Simulation summary

r²SCAN+rVV10 and r²SCAN predicts that MoCs2S4 (space group Pnma, orthorhombic) has a mean energy of the longitudinal polar phonons of 17 meV.
r²SCAN gives AuMgLaP2 (space group P3m1, trigonal) a mean energy of the longitudinal polar phonons of 33 meV.
r²SCAN predicts that WHf2CaO8 (space group Cmmm, orthorhombic) has a mean energy of the longitudinal polar phonons of 77 meV.
r²SCAN+rVV10 and r²SCAN gives BaSrMgP2 (space group Cmc21) a mean energy of the longitudinal polar phonons of 33 meV.
r²SCAN+rVV10 and r²SCAN predicts that Ba2SeS (space group I41/amd) has a mean energy of the longitudinal polar phonons of 26 meV.
r²SCAN gives CdZnS2 (space group P-4m2) a mean energy of the longitudinal polar phonons of 38 meV.
r²SCAN+rVV10 and r²SCAN gives AuCaSrSb (space group F-43m, cubic) a mean energy of the longitudinal polar phonons of 20 meV.
r²SCAN predicts that Y2O2Se (space group P63/mmc) has a mean energy of the longitudinal polar phonons of 54 meV.
r²SCAN+rVV10 and r²SCAN predicts that WSeS (space group P-3m1) has a mean energy of the longitudinal polar phonons of 29 meV.
r²SCAN predicts that β-ZnB4O7 has a mean energy of the longitudinal polar phonons of 106 meV.
r²SCAN gives TiIn2O5 (space group Cmcm, orthorhombic) a mean energy of the longitudinal polar phonons of 69 meV.
r²SCAN+rVV10 and r²SCAN predicts that SnSe (space group P21/m, monoclinic) has a mean energy of the longitudinal polar phonons of 21 meV.
r²SCAN+rVV10 and r²SCAN gives CdBa2As2 (space group Cmc21, orthorhombic) a mean energy of the longitudinal polar phonons of 21 meV.
r²SCAN predicts that Ag2BeSiS4 (space group I-4) has a mean energy of the longitudinal polar phonons of 45 meV.
r²SCAN+rVV10 and r²SCAN predicts that HfBa2Se3S (space group Immm, orthorhombic) has a mean energy of the longitudinal polar phonons of 25 meV.
r²SCAN+rVV10 and r²SCAN gives MgHo2Se4 spinel a mean energy of the longitudinal polar phonons of 28 meV.
r²SCAN+rVV10 and r²SCAN gives SiAsSe (space group Pnna, orthorhombic) a mean energy of the longitudinal polar phonons of 24 meV.
r²SCAN+rVV10 and r²SCAN gives h-BN a mean energy of the longitudinal polar phonons of 177 meV.
r²SCAN gives InScCu2O4 (space group P-3m1, trigonal) a mean energy of the longitudinal polar phonons of 62 meV.
r²SCAN gives CdMgS2 (space group P3m1, trigonal) a mean energy of the longitudinal polar phonons of 43 meV.
r²SCAN+rVV10 and r²SCAN predicts that CdHg2S3 (space group Cc, monoclinic) has a mean energy of the longitudinal polar phonons of 25 meV.
r²SCAN predicts that MoGaScO6 (space group P42nm, tetragonal) has a mean energy of the longitudinal polar phonons of 83 meV.
r²SCAN gives PdFeZr2Sb2 (space group I-42d, tetragonal) a mean energy of the longitudinal polar phonons of 32 meV.
r²SCAN gives zincblende GeSi (space group F-43m, cubic) a mean energy of the longitudinal polar phonons of 52 meV.
r²SCAN gives Rh2ZrHfSb2 (space group R3m, rhombohedral) a mean energy of the longitudinal polar phonons of 29 meV.
r²SCAN+rVV10 and r²SCAN gives ZnBa2SbN (space group P21/m, monoclinic) a mean energy of the longitudinal polar phonons of 28 meV.
r²SCAN+rVV10 and r²SCAN predicts that Nb3TeI7 (space group P3m1) has a mean energy of the longitudinal polar phonons of 17 meV.
r²SCAN predicts that luzonite-type Ga3InP4 (space group P-43m, cubic) has a mean energy of the longitudinal polar phonons of 46 meV.
r²SCAN predicts that GaPd2Hf2Sb (space group I-42d, tetragonal) has a mean energy of the longitudinal polar phonons of 25 meV.
r²SCAN gives Ag5PO4Se (space group P4/nmm, tetragonal) a mean energy of the longitudinal polar phonons of 24 meV.
r²SCAN gives Zn2YLaAs2O2 (space group P4mm, tetragonal) a mean energy of the longitudinal polar phonons of 35 meV.
r²SCAN+rVV10 and r²SCAN predicts that Ga2TeSe4 (space group I4/m) has a mean energy of the longitudinal polar phonons of 23 meV.